Computed values

According to r2SCAN+D3(BJ), SbAsS₃ in Pmn2₁ (remark: doubtful: two programs disagree under rVV10) has an electron effective mass m* of 0.52 m0.

At the LDA (VWN) level, ordered Mg₀.₂₅Cd₀.₂₅Zn₀.₅O in I4̄m2 (remark: doubtful: the gap is so narrow that the bands may be inverted) shows an electron effective mass m* of 0.20 m0.

According to optB88-vdW, Pb3ZnS4 in P4/mmm has an electron effective mass m* of 0.41 m0.

According to mBJ, ordered RbLi₂P₀.₅Sb₀.₅ in Pmm2 has an electron effective mass m* of 0.35 m0.

At the DFT (r2SCAN) level, ordered AgAlSe₀.₅S₁.₅ in C2 shows an electron effective mass m* of 0.22 m0.

According to DFT (PBEsol), RbMg₄Sb₃ in P4/mmm has an electron effective mass m* of 0.36 m0.

According to DFT (PBEsol), GeSiS4 in I-4 has an electron effective mass m* of 0.78 m0.

At the HISS level, MgHg3ZnTe5 in R3m shows an electron effective mass m* of 0.07 m0.

According to hybrid DFT (HSE06), LiTaN₂ in I4̄2d has an electron effective mass m* of 0.50 m0.

According to DFT (PBEsol), Ga₃PAsSb in Imm2 (remark: doubtful: the gap is so narrow that the bands may be inverted) has an electron effective mass m* of 0.03 m0.

At the rSCAN level, TiSiC2 in R3m shows an electron effective mass m* of 0.78 m0.

At the hybrid DFT (HSE06) level, GaBiO4 in Cmmm shows an electron effective mass m* of 0.15 m0.

At the AM05 level, YGaN2 in P-4m2 shows an electron effective mass m* of 0.22 m0.

According to DFT (r2SCAN), RbLi₂YCl₆ in R3̄ (remark: doubtful) has an electron effective mass m* of 2.29 m0.

At the DFT-LDA level, Sr₂MgS₃ in P3̄m1 shows an electron effective mass m* of 0.40 m0.

At the mBJ level, Ca₆SeS₅ in P6̄2m shows an electron effective mass m* of 0.61 m0.

At the DFT (r2SCAN) level, ZnAl2Se3S in Cm shows an electron effective mass m* of 0.23 m0.

According to DFT (r2SCAN), CaMnTe₂O₈ in C2/m (remark: doubtful) has an electron effective mass m* of 1.20 m0.

According to DFT (PBEsol), Al₄CS₂O₂ in Cmc2₁ has an electron effective mass m* of 0.34 m0.

According to hybrid DFT (HSE06), ordered CsLiSe₀.₅Te₀.₅ in P4mm has an electron effective mass m* of 0.39 m0.

At the DFT-LDA level, ordered Cs₁.₅Li₁.₅P in R3̄m shows an electron effective mass m* of 0.22 m0.

At the hybrid DFT (HSE06) level, ordered ZnS₀.₂₅Se₀.₅Te₀.₂₅ in R3m shows an electron effective mass m* of 0.15 m0.

According to DFT (r2SCAN), TlCdPCl₆ in P312 has an electron effective mass m* of 1.60 m0.

At the LMBJ level, In₂TiCl₆ in C2/m shows an electron effective mass m* of 1.81 m0.

According to DFT (PBEsol), Ba3SnTi2O9 in P-3m1 (remark: doubtful) has an electron effective mass m* of 1.36 m0.

At the DFT (r2SCAN) level, barium molybdate(VI) (BaMoO₄) in P2₁/m (remark: doubtful) shows an electron effective mass m* of 3.47 m0.

At the DFT (r2SCAN) level, RbZnP in P6̄m2 shows an electron effective mass m* of 0.18 m0.

According to DFT (PBEsol), FrYO2 in P63/mmc has an electron effective mass m* of 0.40 m0.

At the WC level, ordered Hf₀.₅Zr₀.₅RhAs in R3m shows an electron effective mass m* of 0.34 m0.

According to DFT (r2SCAN), AlB₄N₃P₂ in R3m has an electron effective mass m* of 0.42 m0.

According to DFT (PBEsol), ordered Ge₀.₁₂₅Si₀.₈₇₅C in P4̄m2 (remark: doubtful) has an electron effective mass m* of 0.33 m0.

According to DFT (PBEsol), Sr₂In₂O₂Te₃ in C2/m has an electron effective mass m* of 1.05 m0.